{"compound": "Rb₃NaAg₂Sb₂", "space_group": "Pm", "method": "r2SCAN+rVV10", "distance to the next valence band [eV]": 0.21}
{"compound": "Ba3Dy2O5Cl2", "space_group": "I4/mmm", "method": "r2SCAN", "distance to the next valence band [eV]": 0.00}
{"compound": "RbLuP₂O₇", "space_group": "P2₁/c", "method": "r2SCAN", "distance to the next valence band [eV]": 0.00}
{"compound": "BaRh₂(P₂O₇)₂", "space_group": "P1̄", "method": "r2SCAN", "distance to the next valence band [eV]": 0.09}